compound; case; functional; ordering temperature by the fit to orders in HSE06 [K]
NaCrSi2O6 pyroxene; transition: either; HSE06 fit to orders, Monte Carlo; 2.0